Calculated properties

## Co in Fm-3m, interstitial nitrogen atom (N_i), ferromagnetic, under 1 bar of N2, if no compound forms
RPBE results
remark: this method missed its lab check on heats of solution
log10 of the nitrogen solubility (atoms per host atom) at 100 °C: -14.2
log10 of the nitrogen solubility (atoms per host atom) at 400 °C: -9.9
log10 of the nitrogen solubility (atoms per host atom) at 800 °C: -7.8

## Ti in P6_3/mmc, N–vacancy complex, vacancies in equilibrium, under 1 bar of N2, if no compound forms
DFT-r2SCAN results
remark: not checked against measurements; a site further from the vacancy may bind it more; beyond the dilute limit, so only a formal value
log10 of the nitrogen solubility (atoms per host atom) at 100 °C: 20.2
log10 of the nitrogen solubility (atoms per host atom) at 400 °C: 9.5
log10 of the nitrogen solubility (atoms per host atom) at 800 °C: 4.6

## Ru in P63/mmc, N trapped at a vacancy, vacancies in equilibrium, under 1 bar of N2, if no compound forms
DFT-r2SCAN results
remark: not checked against measurements
log10 of the nitrogen solubility (atoms per host atom) at 100 °C: -49.9
log10 of the nitrogen solubility (atoms per host atom) at 400 °C: -29.5
log10 of the nitrogen solubility (atoms per host atom) at 800 °C: -19.9

## Ru2Al3 in I4/mmm, interstitial nitrogen atom (N_i), under 1 bar each of NH3 and H2, if no compound forms
DFT-r2SCAN results
remark: not checked against measurements
log10 of the nitrogen solubility (atoms per host atom) at 100 °C: -13.5
log10 of the nitrogen solubility (atoms per host atom) at 400 °C: -7.2
log10 of the nitrogen solubility (atoms per host atom) at 800 °C: -4.0